Simulation summary

## ordered Cd₀.₂₅Zn₀.₇₅Se (space group Amm2), selenium-on-zinc antisite, site 4e at 0.5 0.25 0.25
r2SCAN+rVV10 with HSE06 band edges results
remark: further charges may be stable
transition level above valence band (+2/+1): 0.10 eV
transition level below conduction band (+2/+1): 1.93 eV
transition level above valence band (+1/0): 0.40 eV
transition level below conduction band (+1/0): 1.63 eV
transition level above valence band (0/-2): 1.57 eV
transition level below conduction band (0/-2): 0.46 eV

## AgHg2AlS4 (space group I-42m), Al vacancy
r2SCAN with HSE06 band edges results
remark: further charges may be stable
transition level above valence band (+3/+1): 0.74 eV
transition level below conduction band (+3/+1): 0.82 eV
transition level above valence band (+1/-1): 0.95 eV
transition level below conduction band (+1/-1): 0.61 eV
transition level above valence band (-1/-3): 1.35 eV
transition level below conduction band (-1/-3): 0.21 eV

## CuZn₂AlSe₄ (space group I-42m), magnesium substitutional on aluminum
r2SCAN with HSE06 band edges results
transition level above valence band (0/-1): 0.11 eV
transition level below conduction band (0/-1): 2.13 eV

## MgGeAs₂ (space group I-42d), aluminum substitutional on magnesium
DFT-HSE06 results
remark: further charges may be stable
transition level above valence band (+1/0): 1.52 eV
transition level below conduction band (+1/0): 0.01 eV

## Sr₂NF (space group Fd-3m), interstitial hydrogen
DFT-HSE06 results
transition level above valence band (+1/-1): 1.47 eV
transition level below conduction band (+1/-1): 0.98 eV

## monoclinic ZnSiO₃ pyroxene, nitrogen substitutional on oxygen, site 8f at 0.14 0.47 0.47
DFT-HSE06 results
transition level above valence band (+1/0): 0.92 eV
transition level below conduction band (+1/0): 4.62 eV
transition level above valence band (0/-1): 2.27 eV
transition level below conduction band (0/-1): 3.28 eV

## zircon-type ZrSiO₄, complex formed by a lanthanum substitutional on zirconium and a nitrogen substitutional on oxygen
DFT-HSE06 results
remark: La_Zr–N_O(+3) may not be converged; the host may rearrange around La_Zr–N_O(+3)
transition level above valence band (+3/+1): 1.32 eV
transition level below conduction band (+3/+1): 5.13 eV

## rhombohedral perovskite LaGaO₃, chlorine substitutional on oxygen
DFT-HSE06 results
transition level above valence band (+1/0): 5.47 eV
transition level below conduction band (+1/0): 0.00 eV